crystal; case; method; remark; result
absorbed moisture (a single H2O, molecular or as two -OH groups) in InGaZnO4 quenched to the amorphous state at 270 K/ps; at a site beside a void where it rests at charge 0 as two hydroxyls, with O bonded to Ga at 1.99 Å, Zn at 2.02 Å, Zn at 2.03 Å, and O bonded to Ga at 2.03 Å, In at 2.26 Å, In at 2.46 Å, Fermi level at the conduction band minimum, against water vapour; HSE06 (relaxed in HSE06); "a learned potential made the glass; not checked against measurements, and a related check on crystals missed; without dispersion; one site in one model"; defect formation energy, q = 0 -1.34 eV
AlHCp adsorbed on Al-terminated θ-CuAl2(001); -; optB88-vdW//rev-vdW-DF2; the same calculation in rev-vdW-DF2 missed its lab check; reaction energy of formation from solid aluminum, gaseous CH4 and gaseous H2 4.93 eV